DFT results

Q: What does HSE06 on r²SCAN geometries give for a Ga atom (bonded to 5 O at 1.85 to 1.97 Å) in amorphous InGaZnO_x (In/Ga/Zn molar ratio 1/4/1) (quenched structure 8, no defects) (remark: such values missed their lab check; a learned potential made the glass)?
A: The ⁷¹Ga C_Q is 20.4 MHz.

Q: What does HSE06 on r²SCAN geometries give for a Ga atom (with a share of the trapped electrons; neighbours O at 1.91, 1.92 and 1.98 Å; nearest metal Ga at 2.60 Å; 1.38 Å from the defect) at an O vacancy (charge 0; the missing O was bonded to 3 Ga; nearest metals Ga at 1.4 Å, Ga at 1.6 Å, Ga at 2.0 Å, Ga at 2.8 Å and Zn at 3.1 Å) in a-Ga-Zn-O (cation ratio Ga:Zn = 5:1) (remark: such values missed their lab check; a learned potential made the glass)?
A: The ⁷¹Ga C_Q is -17.3 MHz and the η (EFG) is 0.60.

Q: What does HSE06 on r²SCAN geometries give for a Ga atom (bonded to 4 O; 3.03 Å from the defect) at an O vacancy holding two H (charge 0; as two H on metals; the missing O was bonded to 1 In, 1 Ga and 1 Zn; nearest metals Ga at 1.8 Å, Zn at 1.9 Å, In at 2.2 Å, Ga at 3.2 Å and Ga at 3.5 Å) in amorphous InGaZnO_x (In/Ga/Zn molar ratio 3/2/1) (remark: such values missed their lab check; a learned potential made the glass)?
A: The ⁷¹Ga C_Q is 21.5 MHz.

Q: What does LAK on r²SCAN geometries give for a Ga atom (bonded to 4 O; 3.63 Å from the defect) at an O vacancy with one H 2.6 Å away (charge -1; as H on metal; the missing O was bonded to 1 In, 1 Ga and 2 Zn; the metals nearest to the vacant site are Ga at 1.6 Å, In at 1.7 Å, Zn at 2.2 Å, Zn at 2.3 Å and Zn at 3.6 Å) in amorphous InGaZnO_x (In/Ga/Zn molar ratio 2/1/1) (remark: such values missed their lab check; a learned potential made the glass; metals trap two of the electrons, and in HSE06 such forms are almost never as stable as charge +1)?
A: The ⁷¹Ga C_Q is 12.4 MHz.